Simulation summary

Formula	Symmetry	Case	Theory	Remark	Result
As1 Ga1	-	migration of the sodium interstitial, path: the lowest for long-range travel, charge +1	DFT-r2SCAN	-	migration energy 1.01 eV
Al3 Ru2	I4/mmm	Ru–vacancy pair on the Al sublattice	RPBE	the same calculation in r2SCAN missed its lab check on diffusion in compounds; its lowest form is Ru vacancy plus 2 × Ru on Al's site; a lower path may exist; uses lower magnetic states in which it wasn't relaxed	c-axis migration barrier 2.49 eV; defect formation energy plus migration barrier along the c axis, stoichiometric crystal at 300 °C 5.63 eV; activated-state energy for defect transport in the c direction, measured from the unreconstructed structure 2.16 eV
Al vacancy on Ca-terminated I4/mmm Al4Ca(001)	-	unreconstructed, termination with the lowest surface energy	DFT-PBEsol	the same calculation in r2SCAN missed its lab check on pure metals' adatoms; this ideal face wouldn't be stable in equilibrium	migration energy 2.19 eV; Q (E_f + E_m) for the stoichiometric crystal at 300 °C 3.26 eV
cubic BAs	F-43m	N migration by the interstitial mechanism, path: the lowest for long-range travel, charge -1	DFT-PBEsol	not checked against measurements	migration energy 1.29 eV
Ni3 Si1	Pm-3m	Ni–vacancy pair on the Si sublattice	DFT-r2SCAN	this method missed its lab check on diffusion in compounds; uses lower magnetic states in which it wasn't relaxed	migration energy 2.05 eV; diffusion activation energy Q, E_f + E_m, stoichiometric composition at 300 °C 5.00 eV; activation energy for migration, measured from the lowest-lying metastable configuration on the path 1.95 eV
Ir	-	vacancy-assisted diffusion of substitutional niobium on iridium sites, path: the lowest for long-range travel	DFT-PBEsol	-	migration energy 2.70 eV
Ti	P63/mmc	migration of the silicon interstitial	PBEsol on r²SCAN geometries	not checked against measurements; activation energies built on it missed their lab check	barrier to long-range 3D migration 0.20 eV
tetragonal rutile SnO2	-	migration of the fluorine interstitial, path: the lowest for long-range travel along one line, charge +1	DFT-PBEsol	not checked against measurements	migration energy 1.39 eV